Q: What does rev-vdW-DF2 give for CH2CCH2* → CH2CCH* + H* on the Al-terminated RuAl(100) surface (remark: not checked against measurements)?
A: The reaction energy (each species adsorbed separately) is 0.31 eV.

Task: estimate the HSE06 ΔSCF on r2SCAN geometries result for P at the Si position adjacent to P at the Si position in β-Si3N4 (charge -2, atom: P with 4 N at 1.53 to 1.71 Å, part of the defect) (remark: such values missed their lab check, which had only other elements).
Answer: core-level P 2p binding-energy shift (relative to P on Si's site at charge +1) -2.31 eV

Task: estimate the PBE0-D3(BJ)//ωB97X-D3(BJ) result for the gas-phase dissociation InH(NH2) → In(NH2) + H (remark: not checked against measurements).
Answer: bond dissociation energy at 0 K 1.06 eV

Q: What does r2SCAN-D4//ωB97X-D3(BJ) give for dissociative electron attachment to gas-phase NHBr yielding Br⁻ and NH (remark: not checked against measurements)?
A: The thermochemical threshold energy at 0 K is -1.03 eV.